Calculated properties

Within r2SCAN+rVV10, monoclinic BaAg2SiTe3S (Cm, monoclinic) (remark: without LO-TO splitting) is found to have a highest zone-center phonon frequency of 503 cm-1.
In the lab, BaGeF6 (R-3m) shows a density of 4.56 g/cm³. Within r2SCAN, BaGeF6 (R-3m) is found to have an energy above hull of 0.0 meV/atom, a cohesive energy of 4.77 eV/atom and a density of 4.87 g/cm³.
Within r2SCAN with spin–orbit coupling, holes in Ti2Sn (P63/mmc) (remark: The undoped crystal's own electrons and holes change the coefficient by 10 μV/K or more up to 10²¹ per cm³ at 300 K, up to 10²¹ at 600 K and up to 10²¹ at 900 K, and the second set's often at heavier doping and lower temperature too. Those values hang on the overlap, and on giving electrons and holes the same relaxation time. HSE06 gives these bands no gap) is found to have a highest power factor over relaxation time (300 K) of 21 ×10¹⁰ W/(m K² s), a highest power factor over relaxation time (600 K) of 21 ×10¹⁰ W/(m K² s) and a highest power factor over relaxation time (900 K) of 10 ×10¹⁰ W/(m K² s).
Within r2SCAN with spin–orbit coupling, valence-band holes in tetragonal Al2SbAs (I-42d, tetragonal) is found to have a highest power factor over relaxation time (with a coefficient of at least 100 microvolt per K, 300 K) of 7.0 ×10¹⁰ W/(m K² s) and a highest power factor over relaxation time (with a coefficient of at least 100 microvolt per K, 600 K) of 27 ×10¹⁰ W/(m K² s).
monoclinic CdSe2O5 (C2/c, monoclinic) was studied in r2SCAN, where its nearest neighbours (Se–O) equals 1.66 Å and its nearest neighbours (Cd–O) equals 2.27 Å.
Within r2SCAN, MgZn2(AsO4)2 (P21/c) is found to have an isochoric specific heat at 298 K of 0.549 J/(g K).
Within r2SCAN, the Ni 2p photoelectron line of cubic Ni7Si (Fm-3m, cubic) (reference: NiAl, in space group 221) is found to have a binding energy from the Fermi level of 852.33 eV, a binding energy shift of -0.47 eV, an initial state part of the shift of 0.07 eV and a screening part of the shift of -0.54 eV.
Within r2SCAN with spin–orbit coupling, valence-band holes in tetragonal Zr2Pt2InSb (I-42d, tetragonal) (remark: The undoped crystal's own electrons and holes change the coefficient by 10 μV/K or more up to 10¹⁹ per cm³ at 900 K, and the second set's often at heavier doping and lower temperature too. Those values hang on the gap, and on giving electrons and holes the same relaxation time. HSE06 gives these bands a gap of 1.16 eV) is found to have a Seebeck coefficient at 900 K (doping 1e+18 per cm³) of 262 μV/K, a Seebeck coefficient at 900 K (doping 1e+19 per cm³) of 494 μV/K, a Seebeck coefficient at 900 K (doping 1e+20 per cm³) of 309 μV/K and a Seebeck coefficient at 900 K (doping 1e+21 per cm³) of 130 μV/K.